According to r²SCAN, the (010) surface plane of ordered In0.5Ga1.5O3 (space group #8) has a surface energy γ of 1.35 J m⁻².

According to r²SCAN, the (31-2) surface of Ba2Ag3In (space group Cm) has a surface energy γ of 0.53 J m⁻².

According to r²SCAN, the (100) surface plane of MgAl2O4 spinel (space group #227) (remark: may be polar) has a surface energy γ of 2.47 J m⁻². As measured, MgAl2O4 (spinel, Fd-3m) has a mean surface energy of 1.8 J/m² (surface enthalpy, derived indirectly, oxide melt solution calorimetry).

At the r²SCAN level, the (01-12) surface of LaBiO3 (space group R3c) (remark: may be polar) shows a surface energy γ of 0.72 J m⁻².